Computed values

Ti$_{2}$HfCN$_{2}$ (Imm2), Zr$_\text{Ti}$ (site 2 of 2), 1 of 10 replaced / GGA-PBEsol / density of states N(E) averaged over approximately E$_{F}$ ± 0.4 eV: 0.331 states/eV per atom